DFT results

CoRuSn4 (I422, No. 97)
functional: r2SCAN
elastic modulus c11: 215 GPa
elastic modulus c12: 55.2 GPa
elastic modulus c13: 65.9 GPa
elastic modulus c33: 213 GPa
elastic modulus c44: 52.2 GPa
elastic modulus c66: 75.8 GPa

AlLa3Se7V (P6_3, No. 173)
functional: r²SCAN+rVV10
modulus of elasticity in shear: 25.4 GPa
Young's modulus of elasticity: 65.8 GPa
Poisson's ratio ν: 0.29
mass density: 5.69 g/cm³
B: 53.2 GPa
A^U: 1.4

KPa2S5 (Immm, No. 71)
functional: r²SCAN+rVV10
spontaneous magnetization: 0.059 T
spin polarization at the Fermi level: 100 %

chalcopyrite AgGaS2 (I-42d)
functional: GW (G0W0@r²SCAN)
calculated E_g (direct): 2.35 eV
VBM quasiparticle weight Z: 0.77
renormalisation factor Z at the conduction-band minimum: 0.80
calculated band gap in the presence of spin-orbit coupling: 2.34 eV
calculated direct band gap with SOC: 2.34 eV
measured: band gap = 2.62 eV (298 K), band gap = 2.55 eV (chalcopyrite)

CdPd5 (Cmmm, No. 65)
functional: r2SCAN
shortest Pd–Pd distance: 2.76 Å
closest Pd–Cd contact distance: 2.79 Å

Co2InY3 (P4/mmm, No. 123)
functional: r2SCAN
density of states at the Fermi level: 0.44 per eV per atom

CoIrY2Zn (Imm2, No. 44)
functional: r2SCAN
magnetic moment: 0.00 μ_B/atom

Nb10Sn7 (P-31m)
functional: r2SCAN
4d orbital population per Nb atom (occupied states): 4.4
Nb 4d-band center vs. E_F (occupied states): -2.30 eV
5s orbital population per Sn atom (occupied states): 1.2
Sn 5s-band center vs. E_F (occupied states): -8.53 eV
5p orbital population per Sn atom (occupied states): 2.7
Sn 5p-band center vs. E_F (occupied states): -3.52 eV

Fr2S3Ti (Cmcm, No. 63)
functional: r²SCAN+rVV10
average Bader charge of Fr: 0.82 e
average Bader charge of Ti: 1.83 e
average Bader charge of S: -1.15 e

Cs2Y2ZrS6 (C2/m)
functional: r²SCAN+rVV10
electron effective mass along [010]: 0.44 mₑ
electron effective mass at 23° from the normal to the bc plane: 0.88 mₑ
electron effective mass along a direction 10° from [10−1]: 1.8 mₑ

AlInPd3 (P2_1/m, No. 11)
functional: r2SCAN
imaginary part of the dielectric constant due to interband transitions at 3 eV: 8.6
imaginary part of the dielectric constant due to interband transitions at 5 eV: 5.8

Na5NpSe6 (C2/m, No. 12)
functional: r²SCAN+rVV10
E_form: -1.16 eV atom⁻¹

RhS2Se3Y6 (C2/m, No. 12)
functional: r2SCAN
elastic modulus c44: 73.7 GPa
elastic modulus c55: 38.9 GPa
elastic modulus c66: 37.3 GPa
elastic modulus c15: 12.7 GPa
elastic modulus c25: -8.8 GPa
elastic modulus c35: -6.6 GPa

Ge2PdPt2Sr (P-3m1, No. 164)
functional: r2SCAN
density of states at the Fermi level: 0.40 per eV per atom

F2Mn3O4 (Cm, No. 8)
functional: r²SCAN+U
E_form: -2.17 eV atom⁻¹

MgNi3Si6 (R-3m, No. 166)
functional: r2SCAN
R at λ = 450 nm: 46 %
R at λ = 550 nm: 44 %
R at λ = 633 nm: 43 %
R at λ = 650 nm: 43 %

GaScTe3 (Pnma, No. 62)
functional: r²SCAN+rVV10
closest Ga–Te contact distance: 2.61 Å
closest Sc–Te contact distance: 2.89 Å

RbMg2Zn2P3 (R-3m)
functional: r2SCAN
energy above the hull (EAH): 55 meV atom⁻¹
cohesive energy (E_coh): 2.72 eV atom⁻¹
mass density: 3.31 g/cm³

BiKLi2 (Pmmn, No. 59)
functional: HSE06
calculated E_g (direct): 0.83 eV
calculated band gap in the presence of spin-orbit coupling: 0.50 eV
calculated direct band gap with SOC: 0.50 eV

Al2IrPd (P4/mmm, No. 123)
functional: r2SCAN
λ at the reflectance dip: 440 nm
dip reflectance: 36 %

CuSY2 (Cmcm, No. 63)
functional: r2SCAN
modulus of elasticity in shear: 39.1 GPa
Young's modulus of elasticity: 102 GPa
Poisson's ratio ν: 0.30
mass density: 5.27 g/cm³
B: 84.4 GPa
A^U: 0.90

LaMg2RuSr (P4/mmm, No. 123)
functional: r2SCAN
Re(ε) at 633 nm: 0.51
imaginary part of the dielectric constant at a wavelength of 633 nm: 8.0

Fe3RhPt2 (P4/mmm)
functional: r2SCAN
DOS(E_F) (with SOC): 0.56 per eV per atom
atomization energy per atom with SOC: 5.16 eV atom⁻¹

InMg3Sc4 (R-3m, No. 166)
functional: r2SCAN
remark: metallic, and in good metals electrons carry most of the heat
Pugh's ratio B/G: 1.62
P-wave velocity V_P: 5.61 km s⁻¹
transverse sound velocity: 3.27 km s⁻¹
mean sound velocity v_m: 3.62 km s⁻¹
Debye temperature θ_D: 380 K
κ_min: 0.84 W m⁻¹ K⁻¹